DFT results

PtSSe in C2/m, no. 12 (-1.5% axial strain along [001] at fixed cross-section) was studied in PBE+D3(BJ), where its mean nearest-neighbour distance equals 2.424 angstrom, its smallest first-neighbour distance of sulfur equals 2.374 angstrom and its largest S–ligand distance in the first coordination shell equals 2.406 angstrom.
Within PET-OMat-S (machine-learned potential), ErS₂ in P4/nmm, no. 129 is found to have a volume of 19.3 Å3/atom.